- amorphous In-Zn-O with In:Zn = 1:3, Zn atom (neighbours O at 1.98, 2.04, 2.09 and 2.35 Å; nearest metal Zn at 2.76 Å; 1.94 Å from the defect) at an O vacancy (charge +1; the missing O was bonded to 1 In and 3 Zn; nearest metals Zn at 1.9 Å, Zn at 1.9 Å, Zn at 2.5 Å, In at 2.6 Å and In at 3.3 Å): HSE06 on r²SCAN geometries (remark: not checked against measurements; a learned potential made the glass; it may ionize in a larger cell; the isotropic part lacks core polarization; this form is never the stable one in HSE06) isotropic ⁶⁷Zn hyperfine coupling 212 MHz, principal ⁶⁷Zn hyperfine value (smallest in size) 205 MHz, principal ⁶⁷Zn hyperfine value (middle in size) 206 MHz, principal ⁶⁷Zn hyperfine value (largest in size) 224 MHz
- amorphous Ga-Zn oxide (Ga:Zn = 1:5), Zn atom (neighbours O at 1.91, 1.95 and 2.06 Å; nearest metal Zn at 2.55 Å; 2.67 Å from the defect) with the most spin in its sphere at an O vacancy holding one H (charge 0; as H on metal; the missing O was bonded to 1 Ga and 2 Zn; nearest metals Ga at 1.6 Å, Zn at 2.1 Å, Zn at 2.9 Å, Zn at 3.1 Å and Zn at 3.5 Å): HSE06 on r²SCAN geometries (remark: not checked against measurements; a learned potential made the glass; the isotropic part lacks core polarization; this form is never the stable one in HSE06) isotropic ⁶⁷Zn hyperfine coupling 354 MHz, principal ⁶⁷Zn hyperfine value (smallest in size) 341 MHz, principal ⁶⁷Zn hyperfine value (middle in size) 342 MHz, principal ⁶⁷Zn hyperfine value (largest in size) 380 MHz
- amorphous In-Ga-Zn oxide (In:Ga:Zn = 1:3:2), Zn atom (neighbours O at 1.92, 1.94, 1.95 and 2.08 Å; nearest metal Zn at 2.80 Å; 2.45 Å from the defect) at interstitial H (charge 0; as H on metal; nearest metals Zn at 1.9 Å, Zn at 2.5 Å, Ga at 2.5 Å, Zn at 2.7 Å and Ga at 3.0 Å): HSE06 on r²SCAN geometries (remark: a learned potential made the glass; the structure isn't a minimum in HSE06; the isotropic part lacks core polarization; this form is never the stable one in HSE06) isotropic ⁶⁷Zn hyperfine coupling -10.3 MHz, principal ⁶⁷Zn hyperfine value (smallest in size) -9.6 MHz, principal ⁶⁷Zn hyperfine value (middle in size) -10.7 MHz, principal ⁶⁷Zn hyperfine value (largest in size) -10.8 MHz
- a-InGaZnO4, Zn atom (neighbours O at 1.90, 1.90 and 1.92 Å; H at 1.71 Å; nearest metal Ga at 3.12 Å; 1.71 Å from the defect) at interstitial H (charge 0; as H on metal; nearest metals Zn at 1.7 Å, Zn at 2.0 Å, Ga at 2.7 Å, Zn at 2.9 Å and In at 3.2 Å): LAK on r²SCAN geometries (remark: a learned potential made the glass; the isotropic part lacks core polarization; this form is never the stable one in HSE06) isotropic ⁶⁷Zn hyperfine coupling -46.6 MHz, principal ⁶⁷Zn hyperfine value (smallest in size) -25.0 MHz, principal ⁶⁷Zn hyperfine value (middle in size) -50.6 MHz, principal ⁶⁷Zn hyperfine value (largest in size) -64.2 MHz
- amorphous oxide with a metal composition of In:Ga:Zn = 5:1:6, Zn atom (neighbours O at 1.90, 1.97, 2.00 and 2.17 Å; nearest metal Zn at 2.95 Å; 4.84 Å from the defect) at an O vacancy (charge +1; the missing O was bonded to 1 In, 1 Ga and 1 Zn; nearest metals Ga at 1.8 Å, Zn at 2.1 Å, In at 2.4 Å, Zn at 3.3 Å and Zn at 3.8 Å): LAK on r²SCAN geometries (remark: not checked against measurements; a learned potential made the glass; it may ionize in a larger cell; the isotropic part lacks core polarization; this form is never the stable one in HSE06) isotropic ⁶⁷Zn hyperfine coupling 17.5 MHz, principal ⁶⁷Zn hyperfine value (smallest in size) 16.3 MHz, principal ⁶⁷Zn hyperfine value (middle in size) 16.6 MHz, principal ⁶⁷Zn hyperfine value (largest in size) 19.5 MHz
- amorphous oxide with a metal composition of In:Ga:Zn = 2:1:3, Zn atom (neighbours O at 1.85, 1.93 and 1.99 Å; nearest metal Zn at 2.96 Å; 1.96 Å from the defect) at an O vacancy (charge +1; the missing O was bonded to 1 Ga and 2 Zn; nearest metals Ga at 1.7 Å, Zn at 2.0 Å, Zn at 2.1 Å, Zn at 3.0 Å and Ga at 3.5 Å): LAK on r²SCAN geometries (remark: not checked against measurements; a learned potential made the glass; the isotropic part lacks core polarization; this form is never the stable one in HSE06) isotropic ⁶⁷Zn hyperfine coupling 29.5 MHz, principal ⁶⁷Zn hyperfine value (smallest in size) 24.2 MHz, principal ⁶⁷Zn hyperfine value (middle in size) 26.7 MHz, principal ⁶⁷Zn hyperfine value (largest in size) 37.6 MHz
- amorphous oxide with a metal composition of In:Ga:Zn = 1:2:1, Zn atom (neighbours O at 1.95, 1.95, 1.96 and 1.97 Å; H at 1.94 Å; nearest metal Ga at 3.07 Å; 1.94 Å from the defect) at interstitial H (charge 0; as H on metal; nearest metals Zn at 1.9 Å, Ga at 2.7 Å, Ga at 3.0 Å, Ga at 3.2 Å and Zn at 3.4 Å): LAK on r²SCAN geometries (remark: a learned potential made the glass; the structure isn't a minimum in HSE06; the isotropic part lacks core polarization; this form is never the stable one in HSE06) isotropic ⁶⁷Zn hyperfine coupling -41.4 MHz, principal ⁶⁷Zn hyperfine value (smallest in size) -30.6 MHz, principal ⁶⁷Zn hyperfine value (middle in size) -43.0 MHz, principal ⁶⁷Zn hyperfine value (largest in size) -50.4 MHz
- amorphous Ga-Zn-O with Ga:Zn = 1:1, Zn atom (neighbours O at 1.93, 1.94, 1.96 and 2.28 Å; nearest metal Zn at 2.84 Å; 2.06 Å from the defect) at an O vacancy (charge +1; the missing O was bonded to 1 Ga and 3 Zn; nearest metals Zn at 1.9 Å, Zn at 2.0 Å, Zn at 2.1 Å, Ga at 2.1 Å and Ga at 3.2 Å): LAK on r²SCAN geometries (remark: not checked against measurements; a learned potential made the glass; the isotropic part lacks core polarization; this form is never the stable one in HSE06) isotropic ⁶⁷Zn hyperfine coupling 55.5 MHz, principal ⁶⁷Zn hyperfine value (smallest in size) 50.8 MHz, principal ⁶⁷Zn hyperfine value (middle in size) 52.2 MHz, principal ⁶⁷Zn hyperfine value (largest in size) 63.3 MHz
- amorphous Ga-Zn-O with Ga:Zn = 1:2, Zn atom (neighbours O at 1.90, 1.91, 1.92 and 2.43 Å; nearest metal Ga at 2.96 Å; 4.39 Å from the defect) at an O vacancy (charge +1; the missing O was bonded to 3 Ga; nearest metals Ga at 1.6 Å, Ga at 1.9 Å, Ga at 2.4 Å, Zn at 3.5 Å and Zn at 3.7 Å): LAK on r²SCAN geometries (remark: not checked against measurements; a learned potential made the glass; the isotropic part lacks core polarization; this form is never the stable one in HSE06) isotropic ⁶⁷Zn hyperfine coupling 7.5 MHz, principal ⁶⁷Zn hyperfine value (smallest in size) 6.6 MHz, principal ⁶⁷Zn hyperfine value (middle in size) 7.2 MHz, principal ⁶⁷Zn hyperfine value (largest in size) 8.7 MHz
- amorphous In-Zn-O with In:Zn = 1:2, Zn atom (neighbours O at 1.94, 1.98, 2.00 and 2.05 Å; H at 1.77 Å; nearest metal Zn at 2.71 Å; 1.77 Å from the defect) at interstitial H (charge 0; as H on metal; nearest metals Zn at 1.8 Å, Zn at 1.8 Å, Zn at 1.9 Å, Zn at 2.8 Å and In at 3.2 Å): LAK on r²SCAN geometries (remark: a learned potential made the glass; the isotropic part lacks core polarization; this form is never the stable one in HSE06) isotropic ⁶⁷Zn hyperfine coupling -28.6 MHz, principal ⁶⁷Zn hyperfine value (smallest in size) -12.9 MHz, principal ⁶⁷Zn hyperfine value (middle in size) -30.5 MHz, principal ⁶⁷Zn hyperfine value (largest in size) -42.4 MHz
- amorphous oxide with a metal composition of In:Ga:Zn = 1:3:6, Zn atom (neighbours O at 1.86, 1.90, 1.92 and 2.28 Å; nearest metal Zn at 2.89 Å; 2.9 Å from the defect) at interstitial H (charge 0; as H on metal; nearest metals Zn at 1.8 Å, Ga at 2.8 Å, Zn at 2.9 Å, Zn at 3.0 Å and Zn at 3.2 Å): LAK on r²SCAN geometries (remark: a learned potential made the glass; the structure isn't a minimum in HSE06; the isotropic part lacks core polarization; this form is never the stable one in HSE06) isotropic ⁶⁷Zn hyperfine coupling -5.1 MHz, principal ⁶⁷Zn hyperfine value (smallest in size) -5.0 MHz, principal ⁶⁷Zn hyperfine value (middle in size) -5.1 MHz, principal ⁶⁷Zn hyperfine value (largest in size) -5.4 MHz
- amorphous In-Zn-O with In:Zn = 2:1, Zn atom (neighbours O at 1.96, 2.02, 2.02 and 2.20 Å; nearest metal Zn at 2.81 Å; 2.32 Å from the defect) at an O vacancy (charge +1; the missing O was bonded to 2 In and 2 Zn; nearest metals In at 1.8 Å, Zn at 2.3 Å, Zn at 2.6 Å, In at 2.6 Å and Zn at 3.3 Å): LAK on r²SCAN geometries (remark: not checked against measurements; a learned potential made the glass; it may ionize in a larger cell; the isotropic part lacks core polarization; this form is never the stable one in HSE06) isotropic ⁶⁷Zn hyperfine coupling -4.6 MHz, principal ⁶⁷Zn hyperfine value (smallest in size) -6.1 MHz, principal ⁶⁷Zn hyperfine value (middle in size) 6.2 MHz, principal ⁶⁷Zn hyperfine value (largest in size) -13.8 MHz
- amorphous oxide with a metal composition of In:Ga:Zn = 1:1:2, Zn atom (neighbours O at 2.03, 2.03, 2.07, 2.19 and 2.23 Å; H at 1.78 Å; nearest metal In at 3.13 Å; 1.78 Å from the defect) at interstitial H (charge 0; as H on metal; nearest metals Zn at 1.8 Å, Ga at 2.7 Å, Zn at 2.9 Å, In at 2.9 Å and In at 3.2 Å): DFT (r2SCAN) (remark: a learned potential made the glass; the structure isn't a minimum in HSE06; the isotropic part lacks core polarization; this form is never the stable one in HSE06) isotropic ⁶⁷Zn hyperfine coupling -1.5 MHz, principal ⁶⁷Zn hyperfine value (smallest in size) -11.2 MHz, principal ⁶⁷Zn hyperfine value (middle in size) -12.8 MHz, principal ⁶⁷Zn hyperfine value (largest in size) 19.5 MHz
- amorphous In-Ga-Zn oxide (In:Ga:Zn = 1:1:4), Zn atom (neighbours O at 1.91, 1.98 and 1.99 Å; nearest metal Ga at 2.71 Å; 2.99 Å from the defect) at an O vacancy holding one H (charge 0; as H on metal; the missing O was bonded to 2 Ga and 2 Zn; nearest metals Zn at 1.4 Å, Ga at 1.9 Å, Ga at 2.3 Å, Zn at 2.6 Å and Zn at 3.0 Å): LAK on r²SCAN geometries (remark: not checked against measurements; a learned potential made the glass; the isotropic part lacks core polarization; this form is never the stable one in HSE06) isotropic ⁶⁷Zn hyperfine coupling 187 MHz, principal ⁶⁷Zn hyperfine value (smallest in size) 172 MHz, principal ⁶⁷Zn hyperfine value (middle in size) 179 MHz, principal ⁶⁷Zn hyperfine value (largest in size) 209 MHz
- amorphous Ga-Zn oxide (Ga:Zn = 2:1), Zn atom (neighbours O at 1.93, 1.98, 2.04 and 2.09 Å; nearest metal Ga at 2.81 Å; 4.63 Å from the defect) at an O vacancy (charge +1; the missing O was bonded to 2 Ga and 1 Zn; nearest metals Ga at 1.9 Å, Zn at 2.3 Å, Ga at 2.4 Å, Ga at 2.9 Å and Ga at 3.3 Å): HSE06 on r²SCAN geometries (remark: not checked against measurements; a learned potential made the glass; the isotropic part lacks core polarization; this form is never the stable one in HSE06) isotropic ⁶⁷Zn hyperfine coupling 9.7 MHz, principal ⁶⁷Zn hyperfine value (smallest in size) 9.4 MHz, principal ⁶⁷Zn hyperfine value (middle in size) 9.8 MHz, principal ⁶⁷Zn hyperfine value (largest in size) 10.0 MHz
- amorphous oxide with a metal composition of In:Ga:Zn = 4:2:3, Zn atom (neighbours O at 1.87, 1.89 and 2.09 Å; nearest metal Ga at 2.97 Å; 2.06 Å from the defect) at an O vacancy (charge +1; the missing O was bonded to 1 In, 1 Ga and 2 Zn; nearest metals Ga at 1.7 Å, Zn at 2.1 Å, Zn at 2.2 Å, In at 2.4 Å and Zn at 3.5 Å): DFT (r2SCAN) (remark: not checked against measurements; a learned potential made the glass; the isotropic part lacks core polarization; this form is never the stable one in HSE06) isotropic ⁶⁷Zn hyperfine coupling 17.3 MHz, principal ⁶⁷Zn hyperfine value (smallest in size) 10.1 MHz, principal ⁶⁷Zn hyperfine value (middle in size) 16.3 MHz, principal ⁶⁷Zn hyperfine value (largest in size) 25.6 MHz
- amorphous In-Zn-O with In:Zn = 1:1, Zn atom (neighbours O at 1.92, 1.97, 2.00 and 2.12 Å; H at 1.76 Å; nearest metal Zn at 2.88 Å; 1.76 Å from the defect) at interstitial H (charge 0; as H on metal; nearest metals Zn at 1.8 Å, Zn at 1.8 Å, In at 3.6 Å, In at 3.6 Å and Zn at 3.6 Å): DFT (r2SCAN) (remark: a learned potential made the glass; the isotropic part lacks core polarization; this form is never the stable one in HSE06) isotropic ⁶⁷Zn hyperfine coupling -61.1 MHz, principal ⁶⁷Zn hyperfine value (smallest in size) -51.3 MHz, principal ⁶⁷Zn hyperfine value (middle in size) -52.1 MHz, principal ⁶⁷Zn hyperfine value (largest in size) -80.0 MHz